Calculations on FeCN3H6S2 (C2/m) with r²SCAN+rVV10 yield a formation energy per atom of -0.37 eV per atom.
Calculations on N6 Nb3 V2 (No. 193) with r2SCAN yield a formation energy per atom of -1.19 eV per atom.
With r2SCAN, we obtain for TiTaN3 (R3c) a formation energy per atom of -1.34 eV per atom.
With r2SCAN, we obtain for Cs1 Ge4 Li3 (No. 215) a formation energy per atom of -0.24 eV per atom.
With r²SCAN+D4, we obtain for Au1 Bi2 Ir1 Y2 (No. 115) a formation energy per atom of -0.85 eV per atom.
With r²SCAN+rVV10, we obtain for AuRuF7 (P21/c) a formation energy per atom of -1.65 eV per atom.
Calculations on Ca1 O5 Pt2 (No. 2) (spin polarization neglected) with r2SCAN yield a formation energy per atom of -1.35 eV per atom.
Calculations on LaMoN3 (C2/c) with r2SCAN yield a formation energy per atom of -1.10 eV per atom.
Calculations on Ca1 Cu4 O3 (No. 7) with r2SCAN yield a formation energy per atom of -1.15 eV per atom.
Calculations on Cs2 Ge1 Si1 (No. 73) with r2SCAN yield a formation energy per atom of -0.22 eV per atom.
Calculations on F7 Fe1 Se1 (No. 166) with r²SCAN+U+rVV10 yield a formation energy per atom of -2.03 eV per atom.
Calculations on O5 Y4 (No. 61) with r²SCAN+rVV10 yield a formation energy per atom of -3.57 eV per atom.